With HSE06 + SOC, we obtain for the InGaAs (In fraction 0.8125)/In0.4375Al0.375Ga0.1875As interface, coherently strained to (001)-oriented InP a conduction band offset of In0.4375Al0.375Ga0.1875As with respect to In0.8125Ga0.1875As of 0.502 eV, a valence band offset of In0.8125Ga0.1875As with respect to In0.4375Al0.375Ga0.1875As of 0.276 eV, a calculated energy gap of In0.8125Ga0.1875As of 0.421 eV and a calculated energy gap of In0.4375Al0.375Ga0.1875As of 1.20 eV.
With r²SCAN+rVV10, we obtain for Os(0001) on a TaC(110) (rock salt type) substrate an ideal work of separation of 5.29 J m-2, a W_ad (capped at 2γ_metal) of 5.29 J m-2, a contact angle θ of 63.2 degrees and an interface spacing of 2.09 angstrom.
With r²SCAN+rVV10, we obtain for Im-3m W(100) on Fm-3m TiC(100), fit 2 an ideal work of separation of 5.98 J m-2, a minimum interfacial distance of 2.06 angstrom and a contact potential V_c of -0.270 eV.
Calculations on MnFe5RhPt (P4mm) with r2SCAN meta-GGA yield a magnetic moment of 2.44 Bohr magnetons per atom.